Calculated properties

Compound	Case	Method	Remark	r(Si-O) [angstrom]	d(Si–Si) [angstrom]	r(Si-Ge) [angstrom]	Distance from surface Si to the bonded O atom of the adsorbate [angstrom]
(OH + H)/Si0.5Ge0.5(100) (Si–OH and Ge–H on each dimer, alternate sides of the row)	surface Si atom (bonded to O, Si and Ge, and to O of the adsorbate; 1.3 Å below the adsorbate-free surface's top heavy atom) beside reacted N2O (split into N2 (with no bond to the surface) and O (on Si)), surface concentration Γ = 0.82 nm⁻²	r2SCAN+rVV10	one random arrangement of the alloy; other products may be lower	1.64	2.35	2.45	1.63